DFT results

Compound  Space group  experimental value  Functional  Result
AlMnHo (011) surface  Imma  -  r²SCAN  DFT-r2SCAN adsorption energy of atomic hydrogen -0.74 eV; DFT-r2SCAN adsorption energy of atomic sulfur -3.35 eV; hydrogen adsorption energy minus sulfur adsorption energy with the r2SCAN meta-GGA functional 2.61 eV
4Ha-tantalum(IV) selenide  -  -  r²SCAN+D4  shear modulus of elasticity 25 GPa; Young modulus 63 GPa
VNb7Li24O32  R3m  -  r²SCAN  formation energy per atom -2.6 eV per atom
ScSb15O24  Pm  -  HSE  theoretical electronic band gap 3.3 eV
Nb2SrBa3O9  P63/mmc  -  HSE  theoretical electronic band gap 5.0 eV
Cs2GeTe4  Pnma  Cs2GeTe4 (orthorhombic): density 5.06 g/cm³ (single crystal, X-ray density from lattice parameters)  r²SCAN+rVV10  theoretical density 5.07 g/cm³; signed distance to the hull of all other phases (positive above) -10 meV/atom; cohesive energy 2.94 eV per atom
Ti3Fe7O15  Cc  -  r²SCAN  shear modulus of elasticity 78 GPa; Young modulus 206 GPa
In3GaP4  I-42m  -  the study of doping limits (r²SCAN+rVV10, against HSE06's band edges)  EF − EV at the p-type doping limit -0.41 eV; upper limit of the Fermi level under n-type doping, measured down from the CBM -0.553 eV
Ir2Na2O7  Imma  -  r²SCAN  theoretical electronic band gap 0.0 eV
Ga5Rh2  C2/c  -  r²SCAN  theoretical density 8.28 g/cm³; signed distance to the hull of all other phases (positive above) 11 meV/atom; cohesive energy 4.06 eV per atom; density of states at the Fermi energy 0.21 per eV per atom
Sn2Sc4N (001) surface  I4/mmm  -  r²SCAN  surface energy 0.7 J/m²
Lu16Zr15SnO56  Cm  -  r²SCAN  formation energy per atom -3.6 eV per atom